{"formula": "TiGe2O6", "sg": "C2/c", "case": "(110) surface", "xc": "r2SCAN+rVV10", "ionization potential [eV]": 7.94}
{"formula": "Rb2Pb4O7(010) slab", "sg": "P-1", "xc": "DFT-r2SCAN", "ionization potential [eV]": 4.68}
{"formula": "CaAg2Te2", "sg": "P-3m1", "case": "(10-11) surface", "xc": "r2SCAN+rVV10", "ionization potential [eV]": 4.80}
{"formula": "Ag3SbSe4", "sg": "I-42m", "case": "(001) surface", "xc": "r2SCAN+rVV10", "ionization potential [eV]": 5.42}
{"formula": "Sr2GeO4", "sg": "I4/mmm", "case": "(001) surface", "xc": "r2SCAN+U", "ionization potential [eV]": 3.88}
{"formula": "La2MgGeO6(112) slab", "sg": "P2_1/c", "xc": "DFT-r2SCAN", "ionization potential [eV]": 6.36}
{"formula": "Gd2Ni2O5(010) slab", "sg": "Ima2", "xc": "r2SCAN+U", "ionization potential [eV]": 5.37}
{"formula": "wurtzite-kesterite Ag2ZnSnS4(010) slab", "xc": "DFT-r2SCAN", "ionization potential [eV]": 6.04}
{"formula": "spinel Co3O4(111) slab", "xc": "DFT-r2SCAN", "ionization potential [eV]": 4.11}
{"formula": "LiH(100) slab", "sg": "Fm-3m", "xc": "DFT-r2SCAN", "ionization potential [eV]": 4.33}
{"formula": "Th2CBr3(20-1) slab", "sg": "C2/m", "xc": "r2SCAN+rVV10", "ionization potential [eV]": 3.25}
{"formula": "CuP2(100) slab", "sg": "P2_1/c", "xc": "DFT-r2SCAN", "ionization potential [eV]": 4.23}
{"formula": "VSCl(001) slab", "sg": "Pmmn", "xc": "r2SCAN+rVV10", "ionization potential [eV]": 6.20}
{"formula": "Ba3Al2P4", "sg": "Pnma", "case": "(101) surface", "xc": "DFT-r2SCAN", "ionization potential [eV]": 2.61}
{"formula": "KDyZnSe3(010) slab", "sg": "Cmcm", "xc": "r2SCAN+rVV10", "remark": "4f levels left out", "ionization potential [eV]": 3.41}
{"formula": "In2AlN3(100) slab", "sg": "Imm2", "xc": "r2SCAN+rVV10", "ionization potential [eV]": 5.35}